compound & space group & case & functional & remark & result \\
\hline
the aqueous cleavage of the Si-O bond of Si(OH)3-OSO2OH (a cluster model of SiO2 in sulfuric acid) by HO2⁻ (keeping its O-O bond) & - & 3 further explicit waters, etchant at 1 mol/L, associative path & B3LYP-D4/C-PCM & this method missed its lab check & Gibbs free energy increase at 25 °C between the two points that define the ωB97M-V barrier 57.9 kJ/mol \\
non-crystalline GeSe$_{2}$ & - & reaction Se-Se + CH3OH → Se-OCH3 + H-Se of one molecule with one Se-Se bond, at one 2.36 Å bond picked for a low transition state, with the attacked Se bonded to 1 Ge and 1 Se, and the leaving Se to 1 Se and 1 Ge at an angle of 101° to the bond & r²SCAN on r²SCAN+rVV10 geometries & the same calculation in r2SCAN+rVV10 missed its lab check on reaction energies; a learned potential made the glass & ΔE$_{rxn}$ (vs. free molecule + empty glass, negative = favourable) 1.39 eV \\
the gas-phase protolysis BCl3 + CH3SH → BCl2SCH3 + HCl & - & - & r²SCAN-D4//ωB97X-D3(BJ) & - & 298 K reaction enthalpy -7.0 kJ/mol \\
cubic tantalum monocarbide & Fm$\bar{3}$m & under [111] uniaxial tensile stress & DFT (r2SCAN) & not checked against measurements; approximate; only a few wavevectors were tested & ideal strength (true stress, limited by phonon instability) 51.4 GPa; relative elongation ΔL/L$_{0}$ at the first loss of stability 12.2 % \\
splitting of surface-bound SiH$_{2}$I$_{2}$ into surface-bound SiH$_{2}$I and one iodine adatom on the Si termination of C54-TiSi$_{2}$(111) precovered with N(CH$_{3}$)$_{2}$ at an areal density of 3.7 nm⁻² & - & surface cell area 1.36 nm² & RPBE//rev-vdW-DF2 & it may split as it lands; the layer rearranges into a higher form than its reference, and a lower one may exist; the reactant is unbound in this method, so this means little & activation energy (E$_{a}$) relative to the adsorbed reactant state 1.55 eV \\
gallium(III) nitride & - & complex of a manganese dopant on a gallium site and a sulfur dopant on a nitrogen site, charge 0, spin 5/2, about Cs symmetry, nucleus: Ga with 4 N at 1.91 to 1.97 Å, 3.3 Å from the atom with the most spin & r²SCAN on HSE06 geometries & - & C$_{Q}$(⁶⁹Ga) -12.4 MHz; net unpaired spin inside the atomic Voronoi polyhedron 0.009 electrons \\
silicon & - & complex of a substitutional carbon impurity and the chlorine interstitial, μ$_{tot}$(q = 0) = 1 μB, μ$_{tot}$(q = -1) = 0 μB, q = -1 in a metastable atomic configuration & DFT (r2SCAN) & one charge would lose its carrier to a band; such values missed their lab check & relaxation energy in charge state 0, from the equilibrium geometry of charge state -1 0.08 eV; Huang–Rhys factor for lattice relaxation after the charge-state change -1 → 0, evaluated in charge state 0 3.2; effective vibrational energy ħΩ of the charge 0 state along the 0/-1 configuration coordinate 26 meV; relaxation energy in charge state -1, from the equilibrium geometry of charge state 0 0.04 eV; Huang–Rhys factor for lattice relaxation after the charge-state change 0 → -1, evaluated in charge state -1 1.8; effective vibrational energy ħΩ of the charge -1 state along the 0/-1 configuration coordinate 23 meV \\
amorphous In-Ga oxide (In:Ga = 1:1) & - & O atom (neighbours In at 2.05 Å (which has 4 O), In at 2.16 Å (5 O), In at 2.31 Å (6 O), In at 2.35 Å (6 O); 2.18 Å from the defect) at an O vacancy (charge +2; the missing O was bonded to 3 In and 1 Ga; nearest metals In at 2.4 Å, In at 2.4 Å, Ga at 2.5 Å, In at 2.6 Å and Ga at 3.1 Å) & r²SCAN ΔSCF & not checked against measurements; a learned potential made the glass; includes a lasting rearrangement of the glass; without the cell's charged background, about 0.2 eV higher per unit of positive charge & O 1s core-level binding energy shift relative to the O average in the defect-free film 0.05 eV \\
alpha-aluminium oxide & - & complex of a carbon dopant on an oxygen site and a germanium dopant on an aluminum site, charge +1, spin 1, about C1 symmetry, nucleus: Al with 5 O at 1.79 to 1.99 Å and 1 C at 2.19 Å, 2.19 Å from the atom with the most spin & DD-PBE0 on HSE06 geometries & the isotropic part lacks core polarization & isotropic ²⁷Al HFCC 19.0 MHz; ²⁷Al anisotropic hyperfine constant b (A∥ = a + 2b) 5.81 MHz \\
monoclinic HfO2 & P21/c & Ca on Hf's site next to interstitial Cu, in its lowest form at each charge & hybrid DFT (HSE06) & not checked against measurements & relaxation volume in charge state 0 11.9 Å3 \\
transition state for the protolysis reaction RhCl3 + HN(CH3)2 → Rh(N(CH3)2)Cl2 + HCl in the gas phase & - & via the spin-singlet route & ωB97X-D3(BJ) & - & r(Rh–Cl) for the bond being broken 2.54 Å; Mayer bond order of the breaking Rh–Cl bond 0.40; r(H–N) for the bond being broken 2.91 Å; Mayer bond order of the breaking H–N bond 0.00; incipient Rh–N bond distance 1.93 Å; forming-bond Rh-N Mayer BO 0.96 \\
amorphous Ga-Zn oxide (Ga:Zn = 1:1) & - & O atom (bonded to 2 Ga and 1 Zn; 2.89 Å from the defect) at interstitial H (charge -1; as H on metal; nearest metals Ga at 1.6 Å, Ga at 2.5 Å, Zn at 2.7 Å, Ga at 2.8 Å and Zn at 3.0 Å) & HSE06 on r²SCAN geometries & such values missed their lab check; a learned potential made the glass; usually not the lowest form at this charge; includes a lasting rearrangement of the glass & ¹⁷O NMR quadrupolar coupling parameter C_Q 5.49 MHz \\
hydroxylated hexagonal La2O3(0001), with 10.0 OH per nm² & - & reaction OH* + H2S → SH* + H2O (surface group's replacement), 1.20 nm² cell & RPBE//r²SCAN+rVV10 & not checked against measurements; the product isn't quite the equation's & E$_{rxn}$ (separated products vs. separated reactants) -0.12 eV; reaction energy from separated reactants to adsorbed products, before desorption -0.14 eV; energy cost of desorbing the gaseous product from the surface 0.02 eV \\
amorphous Ga-Zn oxide (Ga:Zn = 1:2) & - & O atom (bonded to 1 Ga and 2 Zn; 3.16 Å from the defect) at an O vacancy (charge 0; the missing O was bonded to 1 Ga and 2 Zn; nearest metals Ga at 1.5 Å, Zn at 1.5 Å, Zn at 1.9 Å, Ga at 3.0 Å and Zn at 3.3 Å) & DFT (r2SCAN) & not checked against measurements; a learned potential made the glass; with the core hole its sign may differ & initial-state ΔBE(O 1s) vs. the O mean in the defect-free film -0.10 eV; initial-state O 1s core-level shift (CLS) from the same atom's binding energy in the pristine structure -0.30 eV \\
bare (110) surface of GaAs & - & etch step COF2(g) → COF (on 1 As) + F (on 1 Ga) (COF2 breaking its C-F bond), 1.35 nm² surface cell & r²SCAN+rVV10 & its k-points omit Γ, so the gap may be too wide & pre-reaction highest occupied energy level of the slab with respect to vacuum -5.54 eV; lowest unoccupied orbital energy of the initial slab on the absolute vacuum scale -3.86 eV \\
cubic carbon & Fd$\bar{3}$m & substitutional cobalt impurity, spin magnetic moments of 2 and 3 μB in charge states -1 and -2, respectively & hybrid DFT (HSE06) & such energies were too low in their lab check & vertical optical emission energy, conduction band to defect, charge -1 before capture 0.55 eV; vertical optical ionization energy, electron to the conduction band, initial charge state -2 1.01 eV; vertical emission energy for radiative capture of a hole by the defect in charge state -2 4.29 eV; vertical absorption energy for exciting a valence band electron to the defect at charge -1 4.74 eV \\
a-In–Ga–Zn–O with cation ratio In:Ga:Zn = 2:1:1 & - & In atom (neighbours O at 2.10, 2.17, 2.19, 2.25, 2.31 and 2.32 Å; nearest metal Ga at 3.24 Å; 5.18 Å from the defect) at an O vacancy holding one H (charge 0; as H on metal; the missing O was bonded to 1 In, 1 Ga and 1 Zn; nearest metals Ga at 1.7 Å, Zn at 1.9 Å, In at 2.5 Å, In at 3.7 Å and In at 3.9 Å) & DFT (r2SCAN) & a learned potential made the glass; it may ionize in a larger cell; this form is never the stable one in HSE06 & s-projected atomic spin population (PAW sphere) 0.006 electrons; atomic p spin population (PAW sphere) 0.003 electrons; n$_{d}$↑ − n$_{d}$↓ in the atom's PAW sphere 0.002 electrons \\
CH$_{3}$CH(CH$_{3}$)OH(ads) → CH$_{3}$C(CH$_{3}$)OH(ads) + H(ads) on Rh(111) at a Cl precoverage of 6.0 nm⁻² & - & surface cell area 1.01 nm² & rev-vdW-DF2 & the barrier may be too high, as the path starts above the reactants' lowest state; the barrier may be too low, as DFT didn't follow the whole path & C-H separation at the saddle point for the dissociating bond 1.68 Å; transition-state imaginary-mode wavenumber with immobile slab atoms, sign dropped 682 cm^-1; transition-state net Bader charge of the adsorbate 0.28 e; zero-point energy correction to the forward activation energy -0.20 eV \\
h-boron nitride & - & complex of a carbon dopant on a boron site and antisite nitrogen on the boron sublattice, at the measured lattice, charge 0, spin 1/2, about C1 symmetry, nucleus: N with 2 N at 1.40 to 1.41 Å, part of the defect and with the most spin & r²SCAN on HSE06 geometries & in a test radical the isotropic part was over 25% off the all-electron value & isotropic ¹⁴N hfcc 62.3 MHz; nitrogen-14 anisotropic hyperfine parameter (A∥ − a)/2 40.8 MHz \\
a-In–Ga–Zn–O with cation ratio In:Ga:Zn = 3:2:1 & - & In atom (bonded to 5 O at 2.08 to 2.23 Å), defect-free quenched configuration #5 & DFT (r2SCAN) & such values missed their lab check, which had only other elements; a learned potential made the glass; the sign means little, as η is near 1 & ¹¹⁵In NQCC (C_Q) 223 MHz; EFG asymmetry parameter η 0.96 \\
CuAu-type In$_{0.5}$Ga$_{0.5}$As & - & niobium dopant on a gallium site, ordered alloy, ground-state structure in each charge state & DFT (r2SCAN) & not checked against measurements & minimum principal component of the elastic dipole tensor, charge state +1, Fermi level at the valence band maximum (positive for expansion) 0.8 eV; intermediate principal value of the elastic dipole tensor (positive = expansive) for charge state +1, Fermi level at the VBM 4.8 eV; highest principal component of the elastic dipole tensor, P$_{max}$ (charge state +1, Fermi level at the valence band maximum, positive for expansion of the host) 4.8 eV \\
the reaction AlH3(N(CH3)3)* → AlH2(N(CH3)3)* + H* on Al-terminated γ-TiAl(110) precovered with 17.5 Al per nm² & - & 1.37 nm² cell & rev-vdW-DF2 & this method missed its lab check on clean surfaces' barriers & activation energy (E$_{a}$) relative to the adsorbed reactant state 0.35 eV; E$_{TS}$ − E(gas-phase reactant) -0.97 eV; ΔE$_{TS}$ relative to the clean surface (gas-phase reference for both) 0.71 eV \\
free-standing rutile (P42/mnm) GeO$_{2}$(110) slab with 6 cation layers & - & bare 2×1 supercell of 36 Å² with 1 Hf substituting for Ge, dopants at mid-film & r²SCAN+rVV10 & not checked against measurements & solution energy (taking up monoclinic HfO2 and giving off rutile GeO2) 1.535 eV per Hf; magnitude of the doping-induced change in the vacuum-level step 0.03 eV \\
one O atom on free-standing graphene with a four-atom hole (one C and its three neighbours) & - & - & RPBE-D3(0) on r²SCAN+rVV10 geometries & barely checked against measurements; a lower site may be missing & E$_{b}$ (most stable site, vs. free atom, positive when bound) 6.73 eV; E(adsorbed) − E(sheet) − ½E(O$_{2}$), deepest site -3.85 eV; deepest-site energy referenced to an adatom on the defect-free sheet -4.91 eV \\
Br-covered InP(110) at a coverage of 16.3 Br atoms/nm², starting from the clean surface & - & 1.47 nm² surface cell & r²SCAN+rVV10 & a lower structure may exist; a rebuilt layer, which a real surface needn't reach & ⟨q$_{Bader}$⟩, added Br, CN_In = 2 -0.52 e; mean Br-In bond length for added Br bonded to 2 In 2.706 Å \\
near-interfacial O_i defect in an a-Al$_{2}$O$_{3}$/a-In$_{3}$GaZn$_{2}$O$_{8}$ stack & - & 1.5 Å deep in the amorphous Al$_{2}$O$_{3}$ measured from interface #2, number of bonds: 2 to O for charge +2 e, 2 to Al and 1 to Ga for charge -2 e & hybrid DFT (HSE06) & one site in one model & total spin moment in charge state 0 0.00 Bohr magnetons; shortest bond distance from the O atom, to a neighboring O, charge state 0 1.470 Å; atomic charge of O in the intrinsic atomic orbital basis, charge state 0 -0.48 e \\
clean NiSi(010) (Pnma setting, b the shortest axis) & - & C atom (bonded to O and Co, and to Si of the surface) of intact adsorbed dicobalt hexacarbonyl tert-butylacetylene, adsorbed at a surface density of 0.44 × 10¹⁴ per cm² & r²SCAN ΔSCF on r²SCAN+rVV10 geometries & not checked against measurements; the thin slab distorts; the surface is metastable, as it has a lower form; partly dissociated, with a bond stretched by over 18%; a bond of the surface opens & core-level C 1s binding-energy shift (relative to C bonded to O and Co in gaseous CCTBA, a mean over 6 such atoms, after adding the adsorbate-free surface's work function) -3.27 eV; initial-state part of the C 1s shift (relative to C bonded to O and Co in gaseous CCTBA, a mean over 6 such atoms, after adding the adsorbate-free surface's work function) -0.49 eV; final-state (screening) part of the C 1s shift (relative to C bonded to O and Co in gaseous CCTBA, a mean over 6 such atoms, after adding the adsorbate-free surface's work function) -2.78 eV \\
cleavage of the Si-Si linkage in the Si cluster model SiF$_{3}$-SiF$_{3}$ by aqueous F⁻ & - & associative pathway, 3 additional explicit waters, etchant concentration 1 mol/L & ωB97M-V/SMD//B3LYP-D4 & this method missed its lab check; no saddle was found, so a constrained structure stands in for it & electronic energy of the first saddle point (Si–O bond making with H transfer) relative to the separated-reactant asymptote -51.7 kJ/mol \\
reaction SiH$_{3}$Cl* → SiH$_{3}$* + Cl* on Si-terminated IrSi(011) (axes b < a < c) precovered with 7.6 Si per nm² & - & surface cell area 1.57 nm² & harmonic transition-state theory on optB88-vdW//rev-vdW-DF2 & the same calculation in rev-vdW-DF2 missed its lab check on clean surfaces' barriers & log10 of the rate constant of the forward reaction in s⁻¹ at 200 °C 5.8; log10 of the rate constant of the forward reaction in s⁻¹ at 300 °C 6.9; log10 of the rate constant of the forward reaction in s⁻¹ at 400 °C 7.6; log10 of the reactive sticking coefficient at 300 °C -4.5 \\
CoSi2 & Fm-3m & In migration by the vacancy mechanism, on Si's site, paired with a vacancy of Si & PBEsol on r²SCAN geometries & the same calculation in r2SCAN missed its lab check; may not be converged with the cell's size & diffusion activation energy at constant vacancy concentration 0.89 eV \\
rutile TiO$_{2}$ with 1 Ti replaced by Lu and 1 interstitial hydrogen in a supercell of 16 formula units & - & lowest-energy configuration in the search, zero-stress geometry, symmetry P1, a ≤ b along the parent rutile axes & DFT (PBEsol) & the same calculation in PBEsol on the r2SCAN+rVV10 structure missed its lab check; the rutile cell can't hold a distortion that may lower it & electronic dielectric constant along a 6.78; high-frequency relative permittivity ε$_{∞}$ in the b direction 6.82; clamped-ion dielectric constant in the c direction 8.02 \\
an O vacancy near the interface of SiO2 on relaxed Si0.25Ge0.75(001) & - & 1.6 Å into the amorphous SiO2 from interface 2, at a site bonded to 2 Si & DFT (r2SCAN) & one site in one model; shallow levels aren't counted & stable charge from the valence band maximum to the conduction band minimum of Si$_{0.25}$Ge$_{0.75}$ 0.00 e \\